r²SCAN+rVV10 predicts that monoclinic CuSn2As3 in Cc, monoclinic (remark: may be too low, without LO-TO splitting) has an upper limit of the phonon spectrum of 243 1/cm.
DFT-r2SCAN gives orthorhombic Ag2HfS3 in Cmce, orthorhombic an upper limit of the phonon spectrum of 346 1/cm, a centroid of the phonon DOS of 161 1/cm, a Debye temperature from the mean phonon frequency of 309 K, a largest phonon band gap of 26 1/cm, a zero-point energy (ZPE) of 30.0 meV per atom and a constant-volume specific heat (Cv, 298 K) of 0.285 J g⁻¹ K⁻¹.